TiRhCoAl (No. 99), (110)-oriented surface, 6.4 Å slab; DFT-PBE (remark: doubtful: it includes the strain energy of another functional's geometry); surface energy: 1.72 J/m²
hexagonal close-packed Zn, (0001)-oriented surface, 7.4 Å slab; PBE+D3(BJ); surface energy: 0.81 J/m² [lab value: surface energy = 0.4 J/m² (single crystal, (0001) face, 298 K, approximate value, cleavage)]
Ta₂NbCN₂ (No. 38), (010)-oriented surface, 9.2 Å slab; DFT-r2SCAN (remark: doubtful: it includes the strain energy of another functional's geometry); surface energy: 3.33 J/m²
VWSi₄ (No. 65), (010)-oriented surface, 11.7 Å slab; DFT-PBE (remark: doubtful: it includes the strain energy of another functional's geometry); surface energy: 2.35 J/m²
HfSi₄C₅ (No. 82), (100)-oriented surface, 14.1 Å slab; DFT-r2SCAN; surface energy: 3.80 J/m²
YScAlN3 (P3m1), (11-20) surface, 8.0 Å film; SevenNet-0 (machine-learned potential); surface energy: 1.73 J/m²
SiO2 (C2221), (110) surface, 4.4 Å film; SCAN (remark: doubtful: it includes the strain energy of another functional's geometry); surface energy: 0.69 J/m² [lab value: SiO2 (amorphous): mean surface energy = 0.26 J/m² (siloxane (Si-O-Si) surface)]
IrO2 (Pa-3), (110) surface, 6.9 Å film; r2SCAN+D3(BJ)-ATM; surface energy: 2.43 J/m²
RuCo (No. 164), (101̄0)-oriented surface, 4.6 Å slab; DFT-PBEsol (remark: doubtful: it includes the strain energy of another functional's geometry); surface energy: 2.97 J/m²
WMo₂ (No. 69), (001)-oriented surface, 6.7 Å slab; DFT (LDA) (remark: doubtful: it includes the strain energy of another functional's geometry); surface energy: 3.36 J/m²
rock-salt ZrN (Fm-3m), (001) surface, 9.1 Å film; PET-OMat-S (machine-learned potential); surface energy: 1.16 J/m²
TlAlPAs (No. 156), (112̄0)-oriented surface, 8.2 Å slab; DFT-PBEsol; surface energy: 0.54 J/m²
Mg₃ZnO₄ (No. 166), (112̄0)-oriented surface, 6.0 Å slab; DFT-PBEsol; surface energy: 2.05 J/m²
fcc Ir (Fm-3m), (001) surface, 21.1 Å film; SevenNet-l3i5 (machine-learned potential); surface energy: 2.71 J/m²
Mn2V2O7 (C2/m), (110) surface, 5.0 Å film; MACE-MPA-0 (machine-learned potential); surface energy: 0.47 J/m²
TiMoSi₂ (No. 44), (100)-oriented surface, 6.2 Å slab; DFT-PBEsol; surface energy: 2.23 J/m²